Simulation summary

According to PET-MAD-S 1.6 (machine-learned potential), rhombohedral CdGaF6 (cadmium gallium fluoride) in R-3, no. 148 has an elastic tensor component C44 of 29.80 GPa, a ν_H of 0.164, a polycrystalline longitudinal elastic wave velocity v_l of 3.221 km s⁻¹, a polycrystalline transverse sound velocity of 2.042 km s⁻¹ and a Debye characteristic temperature from elastic data of 283.5 K. According to PET-MAD-S 1.6+D3(BJ) (machine-learned potential), tetragonal BaLaO2Cl in P4mm, no. 99 has an elastic tensor component C44 of 6.57 GPa and a ν_H of 0.347.